Compound, Space group, System, Method, Only stable charge [e]
InAl3P4, P-43m, "Er on In's site, an ordered alloy", HSE06, 0.00
Al4Sb3As, P-43m, "Gd(Al), alloy with ordered site occupancies", HSE06, 0.00